DFT results

TaNbMoP3 (space group Cm), (010) surface, 4.9 Å film / HSE / theoretical bandgap: 0.00 eV
(11-20)-oriented GaB3N3P surface (space group P3m1), 4.3 Å thin film / GGA-PBEsol / electron affinity χ: 4.71 eV
HfTiFeIr (space group F-43m), Hf_{Ir}^{0} center, 32-atom supercell, elemental reference states / optB88-vdW (remark: doubtful: it includes the strain energy of another functional's geometry) / ΔEf: 3.35 eV
(10-10)-oriented La3Bi2Se surface (space group P-3m1), 15.7 Å thin film / DFT-LDA / theoretical bandgap: 0.00 eV
MoVS4, neutral vanadium-on-Mo antisite in a sheet, cell size N_atoms = 36 / HSE / average DOS within approximately ±0.4 eV of the Fermi level: 0.326 states/eV per atom
trirutile-type NiTa2O6, C_{Ni} center, on 1 of 4 sublattice sites / GGA-PBEsol / total spin magnetic moment of the cell: 6 μ_B / highest spin moment of any atom: 1.580 μ_B
LaCo2Zn5 (space group Immm) / GGA-PBEsol / incompressibility: 88 GPa
BaSbO3 (space group C2/m) / r²SCAN (remark: doubtful) / CBM effective mass: 0.27 m0